First-principles data

V$_4$Co$_5$Sb$_5$ (I$\bar{4}$, #82) (+1% isotropic strain within the (100) plane) was studied in GGA-PBEsol (remark: doubtful), where its hole effective mass (harmonic mean over directions) equals 1.639 m_0.

Ta2MoPd9 (P4/mmm) was studied in MVS, where its density of electronic states g(E) within roughly 0.4 eV on either side of the Fermi level equals 0.662 states/eV per atom, its spin polarization near E$_F$ equals 39.71 % and its largest local magnetic moment (spin contribution) equals 2.716 μB.